First-principles data

Cd6S3TeSe2 [P31m, #157], (10-10) facet, 13.0 Å film; PBE; surface energy 0.2 J/m2
ordered Ge2.5Si0.5N4 [R-3m, #166], Al_{Ge} (4-fold site), 1 in 10; r²SCAN; theoretical widest gap near the Fermi level 2.701 eV; theoretical gap between filled and empty levels 0.000 eV
ordered W0.75Mo0.25Te0.5Se1.5 [Pm, #6]; PBE+D3(BJ); mean distance from Te to its 3 nearest neighbours 2.801 Å; mean distance from Se to its 3 nearest neighbours 2.561 Å
ordered NaCl0.5Br0.5 [R-3m, #166], (11-20) facet, 8.0 Å film; HSE06@PBE; electron affinity 1.7 eV
NbSSe [Pm, #6]; r2SCAN+D3(BJ); lattice constant a 5.899 Å; lattice constant b 3.398 Å; lattice constant c 6.541 Å
BCT-zinc monoxide, (100) facet, 8.3 Å film; LDA; theoretical band gap 1.2 eV; vs measured: bulk ZnO (wurtzite, P63mc): band gap = 3.2 eV
AgCuIn4, (100)-oriented film, about 10 Å thick, with Sn for the outermost In; PBEsol; mean distance to the nearest neighbour 2.731 Å; height between the outermost atoms 8.759 Å; distance from a replaced site to the nearest atom of the rest of the film 2.721 Å
ordered Mg0.75Zn0.25Te [P63mc, #186]; PBE; density 4.051 g/cm³; mean distance to the nearest neighbour 2.732 Å; lattice constant a 9.093 Å; lattice constant c 7.428 Å; mean distance from Mg to its 4 nearest neighbours 2.816 Å; mean distance from Zn to its 4 nearest neighbours 2.695 Å